Simulation summary

[PBEsol] Nb2VNi (Ama2), +1.6% uniaxial strain along [010], other dimensions held: near-Fermi-level density of states (DOS, window half-width ≈ 0.2 eV) = 1.366 states/eV per atom, E(ε) − E(0) = 3.666 meV/atom, uniaxial tensile stress (negative in compression) = 4.789 GPa
[r2SCAN] tetragonal MoTlOF2 (P4/mmm, tetragonal): near-Fermi-level density of states (DOS, window half-width ≈ 0.2 eV) = 0.509 states/eV per atom, spin polarization P close to the Fermi level = -49.67 %
[HSE06] Sn2ReS3Se3 (Cm): near-Fermi-level density of states (DOS, window half-width ≈ 0.2 eV) = 0.120 states/eV per atom
[HSE06] VMo8 (I4/mmm), +0.8% biaxial strain in the (001) plane: near-Fermi-level density of states (DOS, window half-width ≈ 0.2 eV) = 0.421 states/eV per atom